Sr3S2Te (space group P-3m1) by PBEsol+D3(BJ) → ΔHf -2.13 eV per atom
ClIO2PbSrZn (space group Cm) by HSE06 → ΔHf -1.72 eV per atom
MoNi2 (space group P6/mmm) by MACE-MPA-0 (machine-learned potential) → ΔHf -0.05 eV per atom
Ge3Sn (space group Imm2) by PET-OMat-S (machine-learned potential) → ΔHf 0.05 eV per atom
Cd6S5Se (space group C2/m) by r2SCAN → ΔHf -0.73 eV per atom
O4SiZn2 (space group Fd-3m) by r²SCAN+D3(BJ)-ATM → ΔHf -2.19 eV per atom; vs expt.: O4SiZn2 (R-3): formation enthalpy -1636.7 kJ/mol, or -2.4233 eV/atom (298 K)
Au2ReTi3 (space group P4/mmm) by HSE06 → ΔHf -0.49 eV per atom
AlAs2B3Sb2 (space group Cm) by r²SCAN+SOC (remark: doubtful: it includes the strain energy of another functional's geometry) → ΔHf 0.22 eV per atom
CdN2Sn (space group R-3m) by r2SCAN → ΔHf 0.23 eV per atom
MgCaAuAg (space group F-43m) by PET-OMat-S (machine-learned potential) → ΔHf -0.49 eV per atom
GaNTi2 (space group R3m) by TM → ΔHf -1.28 eV per atom
LiZnPO4 (space group I-4) by AM05 → ΔHf -2.09 eV per atom